First-principles data

Crystal; Space group; Theory; Voigt–Reuss–Hill shear modulus [GPa]; E_VRH [GPa]; C11 [GPa]; C12 [GPa]; C13 [GPa]; C33 [GPa]
Pb5CdS6; P-3m1; PET-MAD-S 1.6 (machine-learned potential); 23.06; 61.23; 83.18; 45.98; 47.09; 85.95